Simulation summary

Task: estimate the transition-state theory on r2SCAN+rVV10 result for trimethylgallium adsorbed on a full inhibitor layer of butanethiol (bound by BuSH → C4H9S* + ½ H2; 5.6 per nm²) on clean (100)-oriented TiN surface (1.78 nm² slab cell, gas phase at 10 Pa) (remark: not checked against measurements; its electronic state is in doubt; the reference layer relaxed to a lower form; with estimated vibrations).
Answer: log10 of the equilibrium fractional coverage by the intact molecule at 250 °C, ignoring reactions -9.2